We ran r2SCAN+U shifted to the HSE06 gap on Tl2AgFeF6 (R-3) and found that its n_o(589 nm) is 1.84 and its refractive index n_c at 589 nm is 1.86. We ran r2SCAN shifted to the HSE06 gap on NaSr3Gd(PO4)3F (P-3) and found that its n_o(589 nm) is 1.63 and its refractive index n_c at 589 nm is 1.62. When Ca2PtO4 (Pbam) is calculated with r2SCAN shifted to the HSE06 gap, the n_a(589 nm) is 2.15, the index of refraction along b at a wavelength of 589 nm is 2.15 and the refractive index n_c at 589 nm is 2.34. We ran r2SCAN shifted to the HSE06 gap on NaCuCdS2 (P3m1) and found that its n_o(589 nm) is 2.41 and its refractive index n_c at 589 nm is 2.37. When Pa(SO4)2I (P-3m1) is calculated with r2SCAN shifted to the HSE06 gap, the n_o(589 nm) is 1.97 and the refractive index n_c at 589 nm is 2.53. We ran r2SCAN shifted to the HSE06 gap+SOC on BaPbCl4 (P4/mmm) and found that its n_o(589 nm) is 1.97 and its refractive index n_c at 589 nm is 1.96. We ran r2SCAN+rVV10 shifted to the HSE06 gap on Fe2VSe3 (P2_1/m) and found that its refractive index n_c at 589 nm is 3.15, its index of refraction along b at a wavelength of 589 nm is 3.86 and its refractive index at 589 nm normal to the bc plane is 3.37. We ran r2SCAN+U shifted to the HSE06 gap on K2PbNiO4 (C2) and found that its principal refractive index at 589 nm (19° from a) is 2.13, its index of refraction along b at a wavelength of 589 nm is 2.24 and its refractive index at 589 nm at 60° to the c axis is 2.51. We ran r2SCAN shifted to the HSE06 gap on Li3LaSb2 (P-3m1) and found that its n_o(589 nm) is 4.13 and its refractive index n_c at 589 nm is 3.37. We ran r2SCAN shifted to the HSE06 gap on La6CoSn2S14 (P3) and found that its n_o(589 nm) is 2.48 and its refractive index n_c at 589 nm is 2.47. We ran r2SCAN+rVV10 shifted to the HSE06 gap on K4Y3PuSe8 (R-3m) and found that its n_o(589 nm) is 2.37 and its refractive index n_c at 589 nm is 2.19. We ran r2SCAN+rVV10 shifted to the HSE06 gap on CuInGa4Se8 (P-42m) and found that its n_o(589 nm) is 2.96 and its refractive index n_c at 589 nm is 3.12.